Computed values

- NdNiIn4 (Cmcm): DFT-r2SCAN E_f -0.46 eV per atom
- hexagonal Ga3PdRu2Sc3 (P-62m): DFT-r2SCAN E_f -0.68 eV per atom